First-principles data

| Crystal | Space group | Case | Theory | Remark | Result | experiment |
|---|---|---|---|---|---|---|
| orthorhombic ordered InTe₀.₅S₀.₅ | Pmn2₁ | - | r²SCAN | doubtful: it relaxed to a cell whose proportions differ from the given one's by over 8% | speed of sound (longitudinal, polycrystalline) 2.780 km s⁻¹; transverse acoustic velocity v_T in polycrystalline form 1.675 km s⁻¹; Debye temperature derived from elastic moduli 177.4 K | - |
| orthorhombic ordered ZrMoAl₀.₇₅Ga₀.₂₅ | Amm2 | - | HSE12+SOC | - | calculated bandgap energy 0.00 eV | - |
| orthorhombic BaNi₂Si | Pmmn | - | vdW-DF-cx | doubtful: it includes the strain energy of another functional's geometry | E_f -0.48 eV per atom | - |
| rhombohedral BP | R3̄m | - | PET-OMat-S (machine-learned potential) | - | E − E_ZB 90.01 meV per atom | - |
| monoclinic CuAgSiSe₃ | P2₁ | - | r²SCAN | - | hole effective mass m_h* harmonically averaged over directions 0.824 m_e; largest normal-mode wavenumber at the simulation cell's Brillouin-zone center 436.4 cm-1; Cu₂SiSe₃–Ag₂SiSe₃ mixing energy (Cmc21 endmembers as reference) 2.964 meV per atom | - |
| triclinic NaAgHgSiSeTe₃ | P1 | - | PBEsol | doubtful: the cell and its end members may not have kept one structure | Ag₂HgSiSeTe₃–Na₂HgSiSeTe₃ mixing energy (Cm endmembers as reference) 16.10 meV per atom | - |
| tetragonal TiIn₄N₅ | I4̄m2 | - | HSE06 | - | N(E) within ~0.2 eV of E_F 0.143 states/eV per atom | - |
| WMo5Al2 | P-4m2 | - | rev-vdW-DF2 | doubtful: it includes the strain energy of another functional's geometry | E_f -0.17 eV per atom | - |
| tetragonal ordered SrAgSi₀.₅Ge₀.₅ | P4mm | - | PET-MAD-S 1.6 (machine-learned potential) | - | compression modulus 48 GPa | - |
| Sc3Pt2 | P-3m1 | - | AM05 | - | atomic volume 19.8 Å^3/atom | - |
| triclinic KSnSe₂S | P1̄ | - | r2SCAN+D3(BJ) | doubtful: the cell and its end members may not have kept one structure | KSnS₃–KSnSe₃ mixing energy (P1̄ endmembers as reference) 14.60 meV per atom | - |
| orthorhombic Y₂Mn₃RuSi₄ | C222 | - | MACE-MPA-0 (machine-learned potential) | - | transverse acoustic velocity v_T in polycrystalline form 3.373 km s⁻¹; Debye temperature derived from elastic moduli 441.4 K | - |
| Ti2TaNbGe4As4 | I4mm | - | PBEsol | - | compression modulus 141 GPa | - |
| tetragonal CuGa₂PSe₂ | I4̄m2 | - | PBEsol | - | lowest zone-center optical phonon frequency (negative if imaginary) 61.10 cm-1; mean phonon thermal conductivity κ_ph at a temperature of 300 K 10.76 W/m·K; lattice thermal conductivity perpendicular to the c axis at 300 K 12.08 W/m·K; average κ_L at 300 K (isotopically pure) 10.98 W/m·K | - |
| MnP-type PdSi | Pnma | under biaxial strain of -1% in the (001) plane | HSE06 | - | calculated bandgap energy 0.00 eV | unstrained PdSi (B31, Pnma): band gap = 0 eV (a metal, no gap) |
| tetragonal Na₂TlPSe₄ | I4̄2m | at p = 6 GPa | LDA | - | atomic volume 22.0 Å^3/atom | - |
| tetragonal ScAl₄P₅ | I4̄ | in the ScAl₄As₅ lattice | SevenNet-l3i5 (machine-learned potential) | - | lowest zone-center optical phonon frequency (negative if imaginary) 130.9 cm-1 | - |
| rhombohedral Cd₂In₂O₅ | R3m | - | rev-vdW-DF2 | doubtful: it includes the strain energy of another functional's geometry | E_f -1.41 eV per atom | - |
| cubic FrCsPb₂F₆ | Fm3̄m | under biaxial strain of -1.6% in the (111) plane | HSE06 | - | lattice constant a 9.716 Å; calculated density 6.410 g/cc; average nearest-neighbor distance ⟨d_NN⟩ 2.622 Å; shortest Pb–X distance (X in the first shell) 2.429 Å; distance from lead to the furthest atom in its first coordination sphere 2.429 Å; strain perpendicular to the (111) plane 1.960 % | - |
| orthorhombic ZrPtGeSi | Pmn2₁ | - | HSE12s | - | calculated bandgap energy 0.00 eV | - |
| tetragonal HfScInAl | I4/mmm | - | PET-OMat-S (machine-learned potential) | - | elastic stiffness coefficient c44 65.68 GPa; Poisson's ratio from the Hill-averaged bulk and shear moduli 0.282; speed of sound (longitudinal, polycrystalline) 4.358 km s⁻¹; transverse acoustic velocity v_T in polycrystalline form 2.400 km s⁻¹; Debye temperature derived from elastic moduli 290.7 K | - |
| trigonal PtSn₂S₅Se | P3m1 | - | r2SCAN+D3(BJ) | - | hole effective mass m_h* harmonically averaged over directions 1.547 m_e; G_VRH 24.45 GPa; polycrystalline Young's modulus (Hill) 60.72 GPa; elastic stiffness coefficient c11 148.6 GPa; elastic stiffness coefficient c12 41.47 GPa | - |
| Cd2AsI | I-42d | - | r2SCAN+SOC | - | atomic volume 34.0 Å^3/atom | - |
| cubic NbNi₂In | Fm3̄m | - | HSE06 | - | calculated bandgap energy 0.00 eV | - |